First-principles data

HISS run on In3Al4P7 (space group R3m, #160) finished: theoretical bandgap energy = 2.26 eV
PBEsol run on Cs3SbF6 (space group R3) (remark: doubtful) finished: harmonic average of the effective mass of holes over crystal directions = 4.005 m_e